Formula & Space group & Theory & Remark & Electron effective mass in the heaviest direction [m₀] & Effective hole mass m$_{h}$* along the direction of largest mass [m₀] \\
\hline
dolomite-type BaTi(BO3)2 & R-3 & r2SCAN+rVV10 & or more & 50 & 50 \\